First-principles data

* Pnma Co2Si(100) on P21/m HfSe3(001), fit 2: r2SCAN+rVV10 (remark: this method failed a lab check: work of separation) work of separation 1.90 J/m²
* Pt(111) on a lithium niobate-type LiTaO3(10−10) substrate: r2SCAN+rVV10 (remark: this method failed a lab check: a work of adhesion's change between two substrates) work of separation 1.24 J/m², work of adhesion (at most twice the metal's surface energy) 1.24 J/m², contact angle 114 degrees
* Y2C(0001) (R-3m) on top of MoS2(0001) (P6_3/mmc): r2SCAN+rVV10 with HSE06 band edges (remark: this method failed a lab check: a barrier's change between two metals on one substrate) electron barrier 0.631 eV, hole barrier 0.815 eV
* AgScSe2(10-12) (P-3m1) on top of OsAl2(110) (I4/mmm): r2SCAN+rVV10 work of separation 1.53 J/m², shortest distance across 2.57 Å, interface dipole 0.0735 eV